Simulation summary

ωB97M-V//ωB97X-D3(BJ) run on gas-phase dissociation TiCpF3⁻ → TiCpF2⁻ + F (remark: not checked against measurements; a ground state's spin is unsure) finished: dissociation energy at 0 K = 5.94 eV
r²SCAN+rVV10//rev-vdW-DF2 run on H(ads) on Mo(110) with an existing (CH3)3CN coverage of 1.7 nm⁻², cell cross-section 1.75 nm^2 (remark: the same calculation in rev-vdW-DF2 missed its lab check on clean surfaces; the clean surface's cell may differ in width) finished: change in adsorption energy from the clean surface (positive if weaker) = -0.06 eV
r²SCAN + T-matrix and Boltzmann transport run on wurtzite aluminum nitride [No. 186], C atom occupying an Al lattice site, 1×10²⁰ cm⁻³ defects in the -1 charge state, C displaced from the lattice site on relaxation, without phonon–carrier scattering (remark: this method missed its lab check on dopants that give free carriers; the defect's scattering is probably a little low) finished: mean phonon-defect scattering rate (2 THz) = 0.38 ns⁻¹, mean phonon-defect scattering rate (3 THz) = 2.1 ns⁻¹, mean phonon-defect scattering rate (4 THz) = 7.7 ns⁻¹, mean phonon-defect scattering rate (6 THz) = 95 ns⁻¹, mean phonon-defect scattering rate (8 THz) = 130 ns⁻¹, mean phonon-defect scattering rate (12 THz) = 140 ns⁻¹
LAK run on 4H-silver, geometry optimized at the r²SCAN level finished: product ρλ of resistivity and mean free path (constant mean free path, along a) = 8.48 ×10⁻¹⁶ Ω m², product ρλ of resistivity and mean free path (constant mean free path, along c) = 8.80 ×10⁻¹⁶ Ω m², product ρλ of resistivity and mean free path (constant mean free path, from the conductivity's mean over directions) = 8.58 ×10⁻¹⁶ Ω m²